Simulation summary

According to DFT-r2SCAN, Ge3C in No. 10 (+1.2% (001) biaxial strain) has a calculated bandgap of 0.0 eV.
At the PET-MAD-S 1.6+D3(BJ) (machine-learned potential) level, AlPS4 in No. 112 (+3% (001) biaxial strain) (remark: without LO-TO splitting) shows a top zone-centre optical mode of 578 cm⁻¹.